When Ca2Pd4Sn3Bi (P-4m2, No. 115) is calculated with r2SCAN, the field gradient Vzz (Ca) is 0.47 ×10²¹ V/m², the field gradient's asymmetry (Ca) is 0.82, the quadrupole coupling size (Ca) is 0.466 MHz, the highest NQR line (Ca) is 0.093 MHz, the field gradient Vzz (Bi) is -37.5 ×10²¹ V/m² and the field gradient's asymmetry (Bi) is 0.00.
We ran r2SCAN on Y2AlSe (Cmcm, No. 63) and found that its plasma frequency is 2.97 eV, its rms Fermi velocity is 4.43 ×10⁵ m/s, its resistivity times mean free path is 25.8 ×10⁻¹⁶ Ω m², its lowest plasma frequency is 2.30 eV, its highest plasma frequency is 3.75 eV and its resistivity times mean free path along best axis is 16.5 ×10⁻¹⁶ Ω m².
We ran r2SCAN on Y2MnIr3Si4 (P-4m2, No. 115) and found that its mean Bader charge (Y) is 1.80 e, its mean Bader charge (Mn) is 0.49 e, its mean Bader charge (Ir) is -2.32 e and its mean Bader charge (Si) is 0.72 e.
When Ti2VFe5B2 (P4/mbm) is calculated with r2SCAN, the resistivity times mean free path along worst axis is 43.4 ×10⁻¹⁶ Ω m² and the spin polarisation of current is -19 %.